tetragonal Cs₃CdBr₅ (No. 140) | r2SCAN + SOC | r²SCAN bandgap including SOC: 3.58 eV
monoclinic HS₂IO₈ (No. 14) | r2SCAN + SOC | r²SCAN bandgap including SOC: 3.26 eV